Computed values

- rhombohedral Ga2O6Zn3 [R3m], +2% biaxial strain in the (0001) plane: DFT-PBE lattice strain perpendicular to the (0001) planes -1.521 %
- LiYPCl [R3m], +1.5% biaxial strain in the (0001) plane: PBE+D3(BJ) lattice strain perpendicular to the (0001) planes -0.986 %
- alpha-Si3N4 [P31c], -0.75% biaxial strain in the (0001) plane: DFT-PBE lattice strain perpendicular to the (0001) planes 0.418 %
- rhombohedral C5HfNb4 [R-3m], +2.4% biaxial strain in the (0001) plane: DFT-PBE lattice strain perpendicular to the (0001) planes -1.479 %
- beta-InSe, +0.5% biaxial strain in the (0001) plane: PBE+D3(BJ) lattice strain perpendicular to the (0001) planes -0.340 %
- RhCo [P3m1], -1.2% biaxial strain in the (0001) plane: DFT-PBEsol lattice strain perpendicular to the (0001) planes 0.768 %
- rhombohedral ordered In0.5Ga0.5P [R3m], -1% biaxial strain in the (0001) plane: DFT-PBE lattice strain perpendicular to the (0001) planes 0.454 %
- rhombohedral MgO6Sn2Zn [R3], -2.4% biaxial strain in the (0001) plane: DFT-PBEsol lattice strain perpendicular to the (0001) planes 2.097 %
- trigonal ordered AlAs0.5Sb0.5 [P3m1], -1% biaxial strain in the (0001) plane: DFT-PBEsol lattice strain perpendicular to the (0001) planes 0.499 %
- rhombohedral AlLiO6Sn2 [R3], -1.2% biaxial strain in the (0001) plane: DFT-PBEsol lattice strain perpendicular to the (0001) planes 0.766 %
- rhombohedral C2TaV [R-3m], +1% biaxial strain in the (0001) plane: DFT-PBE lattice strain perpendicular to the (0001) planes -0.596 %
- rhombohedral Bi2FeO6Sc [R3], +0.5% biaxial strain in the (0001) plane: DFT-PBEsol lattice strain perpendicular to the (0001) planes -0.436 %
- trigonal CoNa2NiO4 [P-3m1], +1.6% biaxial strain in the (0001) plane: DFT-PBEsol lattice strain perpendicular to the (0001) planes -1.027 %
- trigonal Al2GaInSb4 [P3m1], -3% biaxial strain in the (0001) plane: DFT-PBEsol lattice strain perpendicular to the (0001) planes 1.512 %
- In2Ga2SSe3 [R3m], +1.6% biaxial strain in the (0001) plane: PBE+D3(BJ) lattice strain perpendicular to the (0001) planes -1.199 %
- hexagonal AlHN2V [P-6m2], +1% biaxial strain in the (0001) plane: DFT-PBEsol lattice strain perpendicular to the (0001) planes -0.161 %